Simulation summary

According to r²SCAN, SrZnGa₂Si (Imm2, #44) has an interband ε2 (0.5 eV) of 54, an interband ε2 (0.75 eV) of 18, an interband ε2 (1 eV) of 13, an interband ε2 (1.25 eV) of 12, an interband ε2 (1.5 eV) of 16 and an interband ε2 (2 eV) of 24.

At the r²SCAN+rVV10 level, LaZn₂Sb₂ (P3̄m1, #164) shows an interband ε2 (3 eV) of 14 and an interband ε2 (5 eV) of 8.8.

According to r²SCAN, BaNiGe3 (Cmcm) has an interband ε2 (3 eV) of 14 and an interband ε2 (5 eV) of 8.1.

At the r²SCAN level, Ca₄AgZn (P4/mmm, #123) shows an interband ε2 (0.5 eV) of 52, an interband ε2 (0.75 eV) of 20, an interband ε2 (1 eV) of 15, an interband ε2 (1.25 eV) of 16, an interband ε2 (1.5 eV) of 13 and an interband ε2 (2 eV) of 4.4.

At the r²SCAN level, Sc₄BiAsSe₂ (P2/m, #10) shows an interband ε2 (0.5 eV) of 9.8, an interband ε2 (0.75 eV) of 5.8, an interband ε2 (1 eV) of 10, an interband ε2 (1.25 eV) of 9.1, an interband ε2 (1.5 eV) of 8.9 and an interband ε2 (2 eV) of 9.0.

At the r²SCAN level, YZr₂Co₂ (I4/mmm, #139) shows an interband ε2 (3 eV) of 17 and an interband ε2 (5 eV) of 8.5.

At the r²SCAN level, praseodymium diphosphide (P2₁/c, #14) shows an interband ε2 (3 eV) of 13 and an interband ε2 (5 eV) of 12.

At the r²SCAN level, Pr₂Ni₂In (P4/mbm, #127) shows an interband ε2 (0.5 eV) of 91, an interband ε2 (0.75 eV) of 60, an interband ε2 (1 eV) of 33, an interband ε2 (1.25 eV) of 26, an interband ε2 (1.5 eV) of 26 and an interband ε2 (2 eV) of 21.